DFT results

DFT-r2SCAN predicts that Pd migration by the vacancy mechanism in TiSi2 (Cmcm) (on Ti's site, paired with a vacancy of Ti, axes a < c < b) (remark: not checked against measurements) has an E_b(solute–vacancy), with E_b > 0 for attraction of 0.18 eV.
optB86b-vdW on r²SCAN geometries gives Mn migration by the vacancy mechanism in RuTi (Pm-3m) (on Ti's site, paired with a vacancy of Ti) (remark: not checked against measurements; may not be converged with the cell's size) an E_b(solute–vacancy), with E_b > 0 for attraction of -0.23 eV.
PBEsol on r²SCAN geometries predicts that vanadium diffusing by the vacancy mechanism in TiB2 (P6/mmm, no. 191) (substituting for Ti, as a complex with a vacant Ti site) (remark: not checked against measurements; may not be converged with the cell's size) has an E_b(solute–vacancy), with E_b > 0 for attraction of 0.26 eV.
optB86b-vdW on r²SCAN geometries predicts that V migration by the vacancy mechanism in TiSi (Pnma) (on Ti's site, paired with a vacancy of Ti, axes b < c < a) (remark: not checked against measurements) has an E_b(solute–vacancy), with E_b > 0 for attraction of 0.17 eV.
DFT-r2SCAN gives Ge diffusing by the vacancy mechanism in ZrSi2 (Cmcm, no. 63) (replacing Si, paired with a vacancy on the Si sublattice, axis lengths c < a < b) (remark: not checked against measurements) an E_b(solute–vacancy), with E_b > 0 for attraction of 0.10 eV.
PBEsol on r²SCAN geometries predicts that Zn diffusing by the vacancy mechanism in Ta2C (P-3m1, no. 164) (substituting for Ta, as a complex with a vacant Ta site) (remark: not checked against measurements) has an E_b(solute–vacancy), with E_b > 0 for attraction of 0.87 eV.
DFT-r2SCAN gives Rh migration by the vacancy mechanism in NbAl3 (I4/mmm) (on Al's site, paired with a vacancy of Al) (remark: not checked against measurements) an E_b(solute–vacancy), with E_b > 0 for attraction of -0.22 eV.
RPBE on r²SCAN geometries gives K diffusing by the vacancy mechanism in Ta2N (P-31m, no. 162) (substituting for Ta, as a complex with a vacant Ta site) (remark: not checked against measurements) an E_b(solute–vacancy), with E_b > 0 for attraction of 1.45 eV.
DFT-r2SCAN predicts that Sn diffusing by the vacancy mechanism in AlSc (Pm-3m, no. 221) (from substitutional Sn on the Sc sublattice plus an Sc vacancy, the most stable pair having Sn on an Al site) (remark: not checked against measurements; may not be converged with the cell's size; the host rearranges differently round the pair and the lone vacancy) has an E_b(solute–vacancy), with E_b > 0 for attraction of 0.66 eV.
optB86b-vdW on r²SCAN geometries gives Ni diffusing by the vacancy mechanism in AlOs (Pm-3m, no. 221) (substituting for Al, as a complex with a vacant Al site) (remark: not checked against measurements; in the lowest pair an atom of Os has filled the Al vacancy and left its own site empty) an E_b(solute–vacancy), with E_b > 0 for attraction of 0.18 eV.
PBEsol on r²SCAN geometries predicts that Fe diffusing by the vacancy mechanism in Ni3Si (Pm-3m, no. 221) (substituting for Ni, as a complex with a vacant Ni site) (remark: not checked against measurements) has an E_b(solute–vacancy), with E_b > 0 for attraction of 0.02 eV.
optB86b-vdW on r²SCAN geometries gives Be diffusing by the vacancy mechanism in TiC (Fm-3m, no. 225) (substituting for Ti, as a complex with a vacant Ti site) (remark: not checked against measurements) an E_b(solute–vacancy), with E_b > 0 for attraction of 1.38 eV.
optB86b-vdW on r²SCAN geometries gives Ca diffusing by the vacancy mechanism in W2C (P-31m, no. 162) (substituting for W, as a complex with a vacant W site) (remark: not checked against measurements) an E_b(solute–vacancy), with E_b > 0 for attraction of 0.55 eV.
DFT-r2SCAN gives La diffusing by the vacancy mechanism in Al2Cu (I4/mcm, no. 140) (substituting for Al, as a complex with a vacant Al site) (remark: not checked against measurements) an E_b(solute–vacancy), with E_b > 0 for attraction of 1.71 eV.
PBEsol on r²SCAN geometries predicts that Cd diffusing by the vacancy mechanism in Al2Au (Fm-3m, no. 225) (substituting for Al, as a complex with a vacant Al site) (remark: not checked against measurements) has an E_b(solute–vacancy), with E_b > 0 for attraction of 0.05 eV.
RPBE on r²SCAN geometries gives Y diffusing by the vacancy mechanism in AlNi (Pm-3m, no. 221) (substituting for Al, as a complex with a vacant Al site) (remark: not checked against measurements; in the lowest pair an atom of Ni has filled the Al vacancy and left its own site empty) an E_b(solute–vacancy), with E_b > 0 for attraction of 0.81 eV.
DFT-r2SCAN gives Pt diffusing by the vacancy mechanism in Mo2C (Pbcn, no. 60) (substituting for Mo, with an Mo vacancy partner, cell setting a < c < b) (remark: not checked against measurements) an E_b(solute–vacancy), with E_b > 0 for attraction of 0.50 eV.
DFT-r2SCAN predicts that La diffusing by the vacancy mechanism in Ni2Si (Pnma, no. 62) (Ni-substitutional, in a pair with V_Ni, axes chosen so that c > a > b) (remark: not checked against measurements; the host rearranges differently round the pair and the lone vacancy; in the lowest pair an atom of Si has filled the Ni vacancy and left its own site empty) has an E_b(solute–vacancy), with E_b > 0 for attraction of 1.81 eV.
DFT-r2SCAN predicts that Ga diffusing by the vacancy mechanism in MoC (P-6m2, no. 187) (substituting for C, as a complex with a vacant C site) (remark: not checked against measurements) has an E_b(solute–vacancy), with E_b > 0 for attraction of 0.33 eV.
optB86b-vdW on r²SCAN geometries predicts that Au diffusing by the vacancy mechanism in ZrB2 (P6/mmm, no. 191) (substituting for Zr, as a complex with a vacant Zr site) (remark: not checked against measurements; may not be converged with the cell's size) has an E_b(solute–vacancy), with E_b > 0 for attraction of 0.55 eV.
DFT-r2SCAN gives Sc diffusing by the vacancy mechanism in HfN (Fm-3m, no. 225) (substituting for Hf, as a complex with a vacant Hf site) (remark: not checked against measurements) an E_b(solute–vacancy), with E_b > 0 for attraction of 0.00 eV.
RPBE on r²SCAN geometries gives Rh migration by the vacancy mechanism in HfC (Fm-3m) (on C's site, paired with a vacancy of C) (remark: not checked against measurements) an E_b(solute–vacancy), with E_b > 0 for attraction of 0.29 eV.
optB86b-vdW on r²SCAN geometries predicts that Ga diffusing by the vacancy mechanism in VN (P-6m2, no. 187) (substituting for N, as a complex with a vacant N site) (remark: not checked against measurements; a structure wasn't relaxed in its final electronic state) has an E_b(solute–vacancy), with E_b > 0 for attraction of 0.46 eV.
optB86b-vdW on r²SCAN geometries gives Zr diffusing by the vacancy mechanism in V2N (P-31m, no. 162) (substituting for V, as a complex with a vacant V site) (remark: not checked against measurements) an E_b(solute–vacancy), with E_b > 0 for attraction of 0.30 eV.
RPBE on r²SCAN geometries predicts that Sb diffusing by the vacancy mechanism in IrSi (Pnma, no. 62) (Si-substitutional, in a pair with V_Si, axes chosen so that c > a > b) (remark: not checked against measurements) has an E_b(solute–vacancy), with E_b > 0 for attraction of 0.45 eV.
RPBE on r²SCAN geometries predicts that La diffusing by the vacancy mechanism in TaN (P-62m, no. 189) (substituting for Ta, as a complex with a vacant Ta site) (remark: not checked against measurements; may not be converged with the cell's size; a structure wasn't relaxed in its final electronic state) has an E_b(solute–vacancy), with E_b > 0 for attraction of 0.35 eV.
optB86b-vdW on r²SCAN geometries predicts that Nb migration by the vacancy mechanism in TiAl3 (I4/mmm) (starting from Nb on Al's site and a vacancy of Al, whose lowest pair has Nb moved to Ti's site) (remark: not checked against measurements; the host rearranges differently round the pair and the lone vacancy) has an E_b(solute–vacancy), with E_b > 0 for attraction of 0.48 eV.
PBEsol on r²SCAN geometries gives Zr diffusing by the vacancy mechanism in AlTi2C (P6_3/mmc, no. 194) (substituting for Al, as a complex with a vacant Al site) (remark: not checked against measurements) an E_b(solute–vacancy), with E_b > 0 for attraction of 0.02 eV.
DFT-r2SCAN gives Y diffusing by the vacancy mechanism in Ta (Im-3m, no. 229) (substituting for Ta, as a complex with a vacant Ta site) (remark: not checked against measurements; may not be converged with the cell's size) an E_b(solute–vacancy), with E_b > 0 for attraction of 1.13 eV.
optB86b-vdW on r²SCAN geometries gives Pd diffusing by the vacancy mechanism in NbC (Fm-3m, no. 225) (substituting for Nb, as a complex with a vacant Nb site) (remark: not checked against measurements) an E_b(solute–vacancy), with E_b > 0 for attraction of 0.10 eV.
DFT-r2SCAN gives Ag diffusing by the vacancy mechanism in NbB2 (P6/mmm, no. 191) (substituting for Nb, as a complex with a vacant Nb site) (remark: not checked against measurements; the ideal crystal is unstable in this method) an E_b(solute–vacancy), with E_b > 0 for attraction of 0.11 eV.
RPBE on r²SCAN geometries predicts that Hf diffusing by the vacancy mechanism in Ti3SiC2 (P6_3/mmc, no. 194) (substituting for Si, as a complex with a vacant Si site) (remark: not checked against measurements) has an E_b(solute–vacancy), with E_b > 0 for attraction of -0.05 eV.